First-principles data

dimerized Si(100) (2×1) with a monolayer of H, one on each dimer atom, C atom (in C8H11O2Si; bonded to 3 H and O; one of 2 alike) of the adsorbed product of the step Si-H* + SiPh(OMe)3 → Si-SiPh(OMe)2* + MeOH, coverage = 0.85/nm2
functional: r²SCAN ΔSCF on r²SCAN+rVV10 geometries
remark: its lab check passed, but had no case like this; the product may have lower forms
C 1s core-electron binding energy (CEBE) from the adsorbate-free substrate's vacuum level on a scale anchored to one measured line: 291.19 eV

amorphous InGaZnO4 with a surface OH density of 6.9 nm⁻², C atom (bonded to 3 H and C; one of 3 alike) of intact adsorbed AlEt3, coverage = 0.86/nm2
functional: HSE06 ΔSCF on r²SCAN+rVV10 geometries
remark: its lab check passed, but had no case like this; one small patch, and a learned potential made the glass; the surface is metastable, as it has a lower form; at best metastable, as a reacted form is lower
C 1s core-electron binding energy (CEBE) from the adsorbate-free substrate's vacuum level on a scale anchored to one measured line: 289.12 eV

ruthenium (0001) bearing a complete H adlayer in the fcc positions, C atom (in C6H16N, which has no bond to the surface; bonded to 2 H, N and C; one of 3 alike) of reacted NEt3 (turned into C6H16N (with H from the slab, with no bond to the surface)), coverage = 0.99/nm2
functional: PBEsol ΔSCF on r²SCAN+rVV10 geometries
remark: its lab check passed, but had no case like this; other products may be lower; the hole is probably overscreened in this small cell; a charge-transfer final state, so the main line may lie higher
Fermi-referenced C 1s XPS binding energy calibrated to a single measured peak: 287.62 eV

hydroxyl-covered monoclinic HfO2(-111) with OH densities of 2.3 nm⁻² (terminal) and 2.3 nm⁻² (bridging), C atom (in C9H21HfO3; bonded to 3 H and C; one of 6 alike) of the adsorbed product of the step O-H* + Hf(OiPr)4 → O-Hf(OiPr)3* + iPrOH, coverage = 0.76/nm2
functional: r²SCAN ΔSCF on r²SCAN+rVV10 geometries
remark: its lab check passed, but had no case like this; the product may have lower forms
C 1s core-electron binding energy (CEBE) from the adsorbate-free substrate's vacuum level on a scale anchored to one measured line: 289.92 eV

gaseous 2,2,6,6-tetramethyl-3,5-heptanedione (enol) (Hthd), C atom (bonded to 4 C; C-C 1.51 to 1.54 Å), free molecule
functional: HSE06 ΔSCF on r²SCAN+rVV10 geometries
binding energy Eb of the carbon 1s level with respect to the vacuum level on a scale anchored to one measured peak: 291.06 eV
C 1s core-level shift with respect to C bound to 4 H atoms in gaseous CH4: 0.22 eV

trimethylsilylated α-cristobalite SiO2(101) (2.4 OSiMe3/nm², 2.4 OH/nm²), surface C atom (bonded to 3 H, and to Cl of the adsorbate; 0.4 Å below the adsorbate-free surface's top heavy atom) beside reacted ClF3 (split into CH3Cl (with CH3 from the slab, with no bond to the surface), CH3F (with CH3 from the slab, with no bond to the surface) and 2 × F (on Si)), coverage = 0.61/nm2
functional: PBEsol ΔSCF on r²SCAN+rVV10 geometries
remark: its lab check passed, but had no case like this; one of several forms of this termination; other products may be lower
C 1s core-electron binding energy (CEBE) from the adsorbate-free substrate's vacuum level on a scale anchored to one measured line: 290.81 eV

clean TiN(100), C atom (bonded to 2 C and O, and to Ti of the surface) of intact adsorbed acetylacetone (enol), coverage = 0.86/nm2
functional: RPBE ΔSCF on r²SCAN+rVV10 geometries
remark: its lab check passed, but had no case like this
Fermi-referenced C 1s XPS binding energy calibrated to a single measured peak: 285.26 eV

adsorbate-free (111) surface of CoSi2 with Si/Co/Si as its top three atomic layers, C atom (bonded to H and 2 C; one of 5 alike) of intact adsorbed MgCp2, coverage = 0.91/nm2
functional: r²SCAN ΔSCF on r²SCAN+rVV10 geometries
remark: its lab check passed, but had no case like this; partly dissociated, with a bond stretched by over 18%
Fermi-referenced C 1s XPS binding energy calibrated to a single measured peak: 284.10 eV

H:Si0.5Ge0.5(100)-(2×1) with both atoms of every dimer singly H-terminated, C atom (in CH3; bonded to 3 H, and to Si of the surface; one of 2 alike) of reacted InMe3 (split into CH3In (on Ge) and 2 × CH3 (on Si)), coverage = 0.82/nm2
functional: PBEsol ΔSCF on r²SCAN+rVV10 geometries
remark: its lab check passed, but had no case like this; one random arrangement of the alloy; other products may be lower
C 1s core-electron binding energy (CEBE) from the adsorbate-free substrate's vacuum level on a scale anchored to one measured line: 289.01 eV

Mo(110) slab with a p(2×1) array of O adatoms in threefold-coordinated hollows (½ monolayer), C atom (in C2H6N; bonded to 3 H and N; one of 2 alike) of the adsorbed product of the step SiMe3(NMe2) → SiMe3* + NMe2*, coverage = 0.89/nm2
functional: r²SCAN ΔSCF on r²SCAN+rVV10 geometries
remark: its lab check passed, but had no case like this; the product may have lower forms
Fermi-referenced C 1s XPS binding energy calibrated to a single measured peak: 285.15 eV

clean β-Si3N4(0001) surface, C atom (in C2H5S; bonded to 3 H and C) of reacted EtSH (split into C2H5S (on N and Si) and H (on Si)), coverage = 0.67/nm2
functional: HSE06 ΔSCF on r²SCAN+rVV10 geometries
remark: its lab check passed, but had no case like this; the surface is metastable, as it has a lower form; other products may be lower
C 1s core-electron binding energy (CEBE) from the adsorbate-free substrate's vacuum level on a scale anchored to one measured line: 290.79 eV

bare (010) surface of NiSi (space group Pnma, b < a and b < c), C atom (bonded to O and 2 C, and to Si of the surface) of intact adsorbed hexafluoroacetylacetone (enol), coverage = 0.89/nm2
functional: r²SCAN ΔSCF on r²SCAN+rVV10 geometries
remark: its lab check passed, but had no case like this; the thin slab distorts; the surface is metastable, as it has a lower form
Fermi-referenced C 1s XPS binding energy calibrated to a single measured peak: 286.53 eV

clean AlN(10-10), C atom (in C2H6Al; bonded to 3 H and Al, and to Al of the surface) of reacted AlMe3 (split into C2H6Al (on Al and N) and CH3 (on Al)), coverage = 1.08/nm2
functional: PBEsol ΔSCF on r²SCAN+rVV10 geometries
remark: its lab check passed, but had no case like this; other products may be lower
C 1s core-electron binding energy (CEBE) from the adsorbate-free substrate's vacuum level on a scale anchored to one measured line: 289.05 eV

gaseous dichlorodimethylsilane (SiMe2Cl2), C atom (bonded to 3 H and Si; one of 2 alike), free molecule
functional: r²SCAN ΔSCF on r²SCAN+rVV10 geometries
binding energy Eb of the carbon 1s level with respect to the vacuum level on a scale anchored to one measured peak: 290.52 eV
C 1s core-level shift with respect to C bound to 4 H atoms in gaseous CH4: -0.32 eV
initial-state contribution to the C 1s core-level shift relative to C bonded to 4 H in gas-phase CH4: 0.54 eV
screening term in ΔEB(C 1s) relative to C bound to 4 H in CH4(g): -0.86 eV

clean NiAl(110), C atom (in C4F4; bonded to 2 C, and to Ni and Al of the surface) of reacted hexafluorobutadiene (split into 2 × F (on Al) and C4F4 (on Al and Ni)), coverage = 1.08/nm2
functional: PBEsol ΔSCF on r²SCAN+rVV10 geometries
remark: its lab check passed, but had no case like this; other products may be lower
Fermi-referenced C 1s XPS binding energy calibrated to a single measured peak: 284.32 eV

Ir(111), with a quarter layer of O in fcc hollows (2×2), C atom (bonded to H and 2 C, and to Ir of the surface) of intact adsorbed hexafluoroacetylacetone (enol), coverage 0.98 per nm²
functional: r²SCAN ΔSCF on r²SCAN+rVV10 geometries
remark: its lab check passed, but had no case like this; a bond of the surface opens
Fermi-referenced C 1s XPS binding energy calibrated to a single measured peak: 283.99 eV

clean RuAl(110), C atom (in C2H5O; bonded to 2 H, O and C) of reacted Si(OEt)4 (split into C6H15O3Si (on Al and Ru) and C2H5O (on Al and Ru)), coverage = 1.00/nm2
functional: RPBE ΔSCF on r²SCAN+rVV10 geometries
remark: its lab check passed, but had no case like this; other products may be lower
Fermi-referenced C 1s XPS binding energy calibrated to a single measured peak: 285.90 eV

hydroxylated monoclinic ZrO2(-111) surface (4.5 bridging OH/nm²), C atom (in C2H3O2; bonded to 2 O and C) of reacted acetic acid (split into C2H3O2 (on Zr) and H (on O)), coverage = 0.75/nm2
functional: PBEsol ΔSCF on r²SCAN+rVV10 geometries
remark: its lab check passed, but had no case like this; other products may be lower; less sure, as electrons probably drifted into a level that the hole pulls down
C 1s core-electron binding energy (CEBE) from the adsorbate-free substrate's vacuum level on a scale anchored to one measured line: 293.33 eV

bare α-Al2O3(0001), C atom (bonded to 2 C and N) of intact adsorbed aniline, coverage 0.73 per nm²
functional: r²SCAN ΔSCF on r²SCAN+rVV10 geometries
C 1s core-electron binding energy (CEBE) from the adsorbate-free substrate's vacuum level on a scale anchored to one measured line: 291.95 eV

gaseous tris(acetylacetonato)iridium (Ir(acac)3), C atom (bonded to O and 2 C; one of 6 alike), free molecule
functional: r²SCAN ΔSCF on r²SCAN+rVV10 geometries
remark: its lab check passed, but lacked some of these elements
binding energy Eb of the carbon 1s level with respect to the vacuum level on a scale anchored to one measured peak: 291.52 eV
C 1s core-level shift with respect to C bound to 4 H atoms in gaseous CH4: 0.68 eV
initial-state contribution to the C 1s core-level shift relative to C bonded to 4 H in gas-phase CH4: 2.65 eV
screening term in ΔEB(C 1s) relative to C bound to 4 H in CH4(g): -1.97 eV

bare Cu(111) surface, C atom (in CH3Cl2Si; bonded to 3 H and Si) of reacted SiMeCl3 (split into CH3Cl2Si (on Cu) and Cl (on Cu)), coverage = 1.14/nm2
functional: PBEsol ΔSCF on r²SCAN+rVV10 geometries
remark: its lab check passed, but had no case like this; other products may be lower
Fermi-referenced C 1s XPS binding energy calibrated to a single measured peak: 283.85 eV

gaseous tetramethoxozirconium (Zr(OMe)4), C atom (bonded to 3 H and O; one of 4 alike), free molecule
functional: r²SCAN ΔSCF on r²SCAN+rVV10 geometries
remark: its lab check passed, but lacked some of these elements
binding energy Eb of the carbon 1s level with respect to the vacuum level on a scale anchored to one measured peak: 291.90 eV
C 1s core-level shift with respect to C bound to 4 H atoms in gaseous CH4: 1.06 eV
initial-state contribution to the C 1s core-level shift relative to C bonded to 4 H in gas-phase CH4: 1.61 eV
screening term in ΔEB(C 1s) relative to C bound to 4 H in CH4(g): -0.55 eV

gaseous (tert-butylimido)tris(diethylamido)niobium (Nb(NtBu)(NEt2)3), C atom (bonded to 3 H and C; the lower in binding energy of 2 such; one of 3 alike), free molecule
functional: r²SCAN ΔSCF on r²SCAN+rVV10 geometries
remark: its lab check passed, but lacked some of these elements
binding energy Eb of the carbon 1s level with respect to the vacuum level on a scale anchored to one measured peak: 289.74 eV
C 1s core-level shift with respect to C bound to 4 H atoms in gaseous CH4: -1.10 eV
initial-state contribution to the C 1s core-level shift relative to C bonded to 4 H in gas-phase CH4: 0.02 eV
screening term in ΔEB(C 1s) relative to C bound to 4 H in CH4(g): -1.12 eV

gaseous butanol (BuOH), C atom (bonded to 2 H and 2 C; C-C 1.52 Å), free molecule
functional: PBEsol ΔSCF on r²SCAN+rVV10 geometries
binding energy Eb of the carbon 1s level with respect to the vacuum level on a scale anchored to one measured peak: 290.46 eV
C 1s core-level shift with respect to C bound to 4 H atoms in gaseous CH4: -0.38 eV